Calculated properties

Task: estimate the r2SCAN meta-GGA result for monoclinic Cu2P7 (C2/m).
Answer: mean Cu Bader volume 14.4 Å3 and mean P Bader volume 18.7 Å3

Q: What does r2SCAN meta-GGA give for tetragonal MgRb4H6 (P4/mnc)?
A: The mean Rb Bader volume is 30.4 Å3, the mean Mg Bader volume is 6.2 Å3 and the mean H Bader volume is 18.3 Å3.